{"compound": "isolated neutral C–Ar diatomic system", "system": "lowest electronic state found, relative to the separate atoms", "method": "scalar-relativistic MP2", "remark": "not checked against measurements", "energy relative to the separated atoms at R = 0.1 Å [eV]": 8155.2, "energy relative to the separated atoms at R = 0.125 Å [eV]": 5742.2, "energy relative to the separated atoms at R = 0.15 Å [eV]": 4260.0, "energy relative to the separated atoms at R = 0.2 Å [eV]": 2575.2, "energy relative to the separated atoms at R = 0.25 Å [eV]": 1657.1, "energy relative to the separated atoms at R = 0.3 Å [eV]": 1107.3}
{"compound": "initially bare wurtzite ZnO(10-10), after replacing 1.5 O per nm² by 2 F each", "system": "1.34 nm² cell", "method": "r2SCAN+rVV10", "number of back bonds broken in the simulation cell": 0.0}
{"compound": "antipolar orthorhombic (Pbca) Hf0.5Zr0.5O2 with Al on 12.5% of the cation sites, Ce on 6.25% of the cation sites and compensating vacancies on 3.12% of the O sites", "system": "stress-free, one quasi-random Hf13Zr13Al4Ce2O62 cell", "method": "HSE06 on r2SCAN+rVV10 geometries", "remark": "not checked against measurements", "highest occupied state relative to that of the ferroelectric Pca2_1 phase (anion alignment) [eV]": -0.01, "CBM position referenced to the CBM of the polar Pca21 phase, using anion alignment [eV]": 0.03}
{"compound": "V3B2", "space_group": "P4/mbm", "system": "r2SCAN structure", "method": "DFT (PBEsol)", "⟨vF⟩ [×10⁵ m/s]": 4.44}
{"compound": "subsurface H migration toward the (100) surface of Pd", "system": "1.6 H atoms/nm², from its most stable site 2.15 to 4.3 Å deep to that up to 2.15 Å deep, no tunneling", "method": "BEEF-vdW + harmonic transition-state theory on rescaled rev-vdW-DF2 geometries and vibrations", "log₁₀ k (T = 200 °C, k in s⁻¹)": 10.3, "log₁₀ k (T = 300 °C, k in s⁻¹)": 10.6, "log₁₀ k (T = 400 °C, k in s⁻¹)": 10.8}
{"compound": "monoclinic hafnia", "system": "(C_O + In_Hf) complex, charge +3, at a 3-fold site of O, C1 symmetry, local vibrational mode: the 2nd highest of 3", "method": "RPBE at r2SCAN's lattice", "remark": "its lab check passed, but had no case like this; the structure may be metastable in r2SCAN", "ν_harm [cm⁻¹]": 946}
{"compound": "hydrogen-passivated Si0.5Ge0.5(100)-2×1 surface with a single H bonded to every dimer atom", "system": "etch step (*Ge)2(*GeH)SiF + HF(g) → (*Ge)(*GeH)SiF2 + *GeH (HF breaking the Si-Ge back bond), at the Si that starts bonded to F at 1.61, Ge at 2.38, Ge at 2.39 and Ge at 2.45 Å, whose 2.39 Å bond breaks, 1.22 nm² cell", "method": "transition-state theory on RPBE//r2SCAN+rVV10", "remark": "r2SCAN+rVV10 missed its lab check on barriers; one random arrangement of the alloy", "log10(r/s⁻¹) for barrier crossing per vacant site from the gas at 1 Torr and 25 °C": -20.3, "log10(r/s⁻¹) for barrier crossing per vacant site from the gas at 1 Torr and 250 °C": -10.3, "log10(r/s⁻¹) for barrier crossing per vacant site from the gas at 1 Torr and 600 °C": -4.9}
{"compound": "GSFE-curve midpoint (u/b = 0.5, b = 1/6[11-2]) on (111) in random fcc Al0.917Li0.083", "system": "without segregation", "method": "r2SCAN meta-GGA", "remark": "rough", "normal displacement across the fault (positive for expansion) [Å]": 0.09}
{"compound": "ferroelectric Pca2_1 Hf0.5Zr0.5O2(001) film sandwiched between Mo(110) electrodes under short-circuit conditions", "system": "8 cation planes thick, ordered alloy, bcc Mo strained to fit the film, abrupt single-domain model, polarization counted from cubic fluorite, with 1/2 H added for each outermost cation at its top interface, polarized away from the top interface", "method": "PBEsol with a finer k-mesh on r2SCAN+rVV10 geometries", "remark": "the same calculation in HSE06 missed its lab check", "electron SBH at the interface on the tail side of the polarization vector [eV]": 1.34, "n-type Schottky barrier with polarisation pointing towards the interface [eV]": 1.19, "p-type SBH (polarization away from the interface) [eV]": 2.70, "depth of the valence-band maximum below the electrode Fermi level (P toward the interface) [eV]": 2.85}
{"compound": "GaN(10-10), outermost Ga atoms each bonded to one NH2, outermost N atoms each bonded to one H", "system": "reaction N-H* + HfCl4 → N-HfCl3* + HCl (first ligand exchange), 0.99 nm² cell", "method": "r2SCAN+rVV10", "bond distance of the new Hf-N bond in the product state [Å]": 1.95}
{"compound": "N(CH3)3 adsorbed on Al-terminated Al3Ti(110)", "method": "rev-vdW-DF2", "smallest bond length between N of the adsorbate and Al of the surface [Å]": 2.19, "d_C–N of the adsorbed species [Å]": 1.48}
{"compound": "freestanding MoS2 monolayer with adsorbed HCOOH", "system": "coverage 0.72 per nm², intact", "method": "ωB97M-V//r2SCAN+rVV10", "remark": "not checked against measurements", "electronic adsorption energy ΔE_ads, exothermic negative [eV]": -0.25}
{"compound": "IGZO", "space_group": "#10", "system": "(F_O + F_i) complex, Ga and Zn ordered in rows, charge +2, spin 1, on the O site with 2 Ga and 2 Zn at a mean 1.99 Å, about C1 symmetry, nucleus: O with 1 Ga at 1.82 Å and 2 Zn at 2.10 to 2.13 Å, 5.79 Å from the atom with the most spin", "method": "HSE06 hybrid DFT", "remark": "the defect's images may have set the spin's place", "isotropic part of the ¹⁷O hyperfine tensor [MHz]": -24.3, "b(¹⁷O) in A∥ = a + 2b [MHz]": -39.6, "nuclear quadrupole coupling constant of ¹⁷O [MHz]": -7.22, "asymmetry parameter η": 0.42, "∫(ρ↑ − ρ↓) dV over the atom's Voronoi cell [electrons]": 0.490, "s-orbital spin population in the atom's PAW sphere [electrons]": 0.010}
{"compound": "first transition state in the aqueous cleavage of the Si-O bond of Si(NH2)(OH)2-OSiH3 (a cluster model of silicon oxynitride) by water", "system": "3 further explicit waters, in pure water, associative path; at this point: Si-O forms and 2 H transfers", "method": "B3LYP-D4/C-PCM", "length of the Si–O bond to the leaving group [Å]": 1.657, "absolute value of the imaginary frequency [cm⁻¹]": 878, "length of the forming Si–O bond [Å]": 1.955, "∠(incoming group···central atom–leaving group) [°]": 89}
{"compound": "ScOs2", "space_group": "#194", "system": "r2SCAN structure", "method": "LAK", "⟨vF⟩ [×10⁵ m/s]": 3.69}
{"compound": "bond-breaking step H2O* → OH* + H* on chlorine-precovered rhodium (111), 7.0 Cl nm⁻²", "system": "1.01 nm² cell", "method": "optB88-vdW//rev-vdW-DF2", "remark": "the same calculation in rev-vdW-DF2 missed its lab check on clean surfaces' barriers", "activation barrier relative to the adsorbed reactant [eV]": 1.57, "reverse activation energy relative to the separately adsorbed products [eV]": 0.54, "TS energy vs. gas-phase reactant [eV]": 0.89, "transition-state energy relative to that on the clean surface, both referenced to the gas phase [eV]": 0.45}
{"compound": "gaseous HfC15ClH36N9, the monomer of Hf2(C5H12N3)6Cl2 (C5H12N3 has SMILES CN(C)C(=[N-])N(C)C)", "system": "from the crystal with space group P-1, 1 formula unit per primitive cell", "method": "rev-vdW-DF2", "dipole moment magnitude [D]": 6.08}
{"compound": "copper diffusion along the (10-13)[1-210] symmetric tilt grain boundary in hexagonal close-packed ruthenium", "method": "r2SCAN meta-GGA", "remark": "this method missed its lab check", "[1-210] diffusion activation energy, migration plus any defect formation [eV]": 3.10, "[30-3-2] diffusion activation energy, migration plus any defect formation [eV]": 4.89, "activation energy in the easiest direction minus the bulk value [eV]": -1.64, "ΔQ + E_seg for the direction of lowest activation energy, with ΔQ = Qgb − Q_bulk [eV]": -2.24}
{"compound": "the reaction MoO2Br2* → MoOBr2* + O* on Mo(110) precovered with 7.1 CH3 per nm²", "system": "1.12 nm² cell", "method": "optB88-vdW//rev-vdW-DF2", "remark": "the same calculation in rev-vdW-DF2 missed its lab check on clean surfaces' barriers", "activation barrier relative to the adsorbed reactant [eV]": 0.94, "TS energy vs. gas-phase reactant [eV]": -2.11, "transition-state energy relative to that on the clean surface, both referenced to the gas phase [eV]": 2.92}
{"compound": "ion-pair dissociation of gaseous P(OH) into P⁺ and OH⁻ by electron impact", "method": "PBE0-D3(BJ)//ωB97X-D3(BJ)", "remark": "not checked against measurements", "thermochemical threshold at 0 K [eV]": 12.70}
{"compound": "Mo4 cluster on W(110)", "system": "lowest heaped or upright form", "method": "r2SCAN+rVV10", "r_min(Mo-Mo) within the cluster [Å]": 2.31, "shortest distance to a surface W atom [Å]": 2.52, "cluster net charge from Bader analysis [e]": 0.16, "Hirshfeld net spin population N↑ − N↓ of the cluster [μ_B]": 0.4, "adhesion energy of the cluster to the support, without cluster relaxation energy (positive = attractive) [eV]": 13.85}
{"compound": "Ta monovacancy in a-Ni50Ta50", "system": "mean over sites", "method": "r2SCAN meta-GGA", "remark": "not checked against measurements; a learned potential made the glass; only 2 sites gave a value; sites were chosen for an easy hop of the host's atom", "formation energy under Ta-rich conditions (μ_Ta set to bulk Ta) [eV]": 2.25}
{"compound": "perovskite SrTiO3:Zr (1 Zr_Ti per 4 f.u.)", "system": "(001) film clamped to the lattice of SrVO3, space group P4, pseudocubic axes a ≤ b", "method": "DFT (PBEsol)", "remark": "not checked against measurements; for one orientation of the dopants; the cell is polar, so this may be a frozen ferroelectric's response; omits the quantum motion that keeps real SrTiO3 non-polar; includes local shifts around the defects", "ionic polarization P_ion (nominal charges) [μC/cm2]": 15.7}
{"compound": "SiC", "space_group": "F-43m", "system": "S on C's site at the coherent twin boundary on (111), a rotation twin, charge 0", "method": "r2SCAN meta-GGA", "remark": "not checked against measurements; the reference site may not be converged; the charge may not stay on the guest", "ΔE_seg (site adjacent to the fault plane, nearest position, negative = segregation favored) [eV]": 0.440, "segregation energy at the lowest-energy site near the fault (negative = bound) [eV]": 0.164, "Δγ per 1% of sites (dilute random solution estimate) [mJ/m²]": 24.6}